DFT results

Formula  Symmetry  Case  Functional  Remark  Result
monoclinic Li5TaO5  C2/m, #12  Li_i, in the growth that favours it most  r²SCAN with HSE06 band edges  further charges may be stable  formation energy at the VBM for charge state +1 -2.61 eV; formation energy at the VBM for charge state 0 2.01 eV
cubic ordered Mg0.75Zn0.25O(100) slab  Pm-3m, #221  Mg2O2-terminated, with MgZnO2 beneath, from the bulk band edges  DFT-HSE06  -  valence band maximum below the vacuum level 5.21 eV